Calculated properties

We ran r²SCAN+rVV10 on the band of the bend of OH bonded to Si (mixed with the Si-O stretch of OH bonded to Hf and Si; motion of the slab's own bonds; one mode per cell) at the reacting site after the step O-Hf(OMe)3* + H2S → O-Hf(OMe)2(SH)* + MeOH (earlier: Hf(OMe)4 monomer binds at O-H and loses OMe as MeOH) on hydroxylated (101) face of α-cristobalite SiO2 with 4.9 OH nm⁻² present as single silanols (cell area 1.6 nm²) (remark: the product may have lower forms; less sure, as it couples to atoms that were held) and found that its contribution of the assigned motion to the band is 43 %.